AlGa4P2As3 (space group Cm)
functional: GFN1-xTB (tight binding)
excess enthalpy over a mechanical mixture of Imm2 Al₅P₂As₃ and Imm2 Ga₅P₂As₃: -20.84 meV per atom